[r2SCAN on HSE06 geometries] alpha-quartz SiO2, S–vacancy defect pair (S_{O}–v_{O}), charge -1, spin 1/2, about C1 symmetry, nucleus: Si with 4 O at 1.58 to 1.62 Å, 5.18 Å from the atom with the most spin (remark: a lower, rearranged state exists; the isotropic part lacks core polarization): ²⁹Si isotropic hyperfine coupling constant = -18.5 MHz, b(²⁹Si) (A∥ = a + 2b) = -1.32 MHz
[DD-PBE0 on HSE06 geometries] sinoite (Si2N2O), B–C defect pair (B_{Si}–C_{N}), charge -1, spin 1/2, about C1 symmetry, nucleus: Si with 1 O at 1.63 Å, 2 N at 1.72 to 1.75 Å and 1 C at 1.81 Å, 1.81 Å from the atom with the most spin (remark: the isotropic part lacks core polarization): ²⁹Si isotropic hyperfine coupling constant = 43.9 MHz, b(²⁹Si) (A∥ = a + 2b) = -1.85 MHz
[PBEsol on HSE06 geometries] c-Si, Sn–Te defect pair (Sn_{Si}–Te_{Si}), charge +1, spin 1/2, about C3v symmetry, nucleus: Si with 4 Si at 2.35 to 2.36 Å, 5.76 Å from the atom with the most spin, mean of 6 alike (remark: probably depends on the cell's size; the isotropic part lacks core polarization): ²⁹Si isotropic hyperfine coupling constant = -19.5 MHz, b(²⁹Si) (A∥ = a + 2b) = -0.28 MHz
[DD-PBE0 on HSE06 geometries] 3C-SiC (space group F-43m), Ni atom occupying a Si lattice site, 3C polytype, charge +1, spin 1/2, about C3v symmetry, nucleus: Si with 4 C at 1.88 to 1.89 Å, 3.07 Å from the atom with the most spin, mean of 3 alike (remark: the isotropic part lacks core polarization): ²⁹Si isotropic hyperfine coupling constant = 12.1 MHz, b(²⁹Si) (A∥ = a + 2b) = 0.13 MHz